Q: What does rev-vdW-DF2 give for K4NiO4 (C2/m) (no spin) (remark: doubtful: it includes the strain energy of another functional's geometry)?
A: The energy relative to the ferromagnetic start is 302.5 meV per Ni atom.

Q: What does hybrid DFT (HSE06) give for InTa3Bi5 (P6/mmm) (on the lattice of InTi3Bi5)?
A: The calculated band gap is 0.0 eV.

Task: estimate the CAM-B3LYP result for CdHg5SSe5 (P3m1).
Answer: calculated smallest direct gap 2.421 eV

Q: What does r²SCAN-L give for Pd2Pb (P63/mmc)?
A: The density of states within about 0.2 eV of the Fermi level is 0.523 states/eV per atom.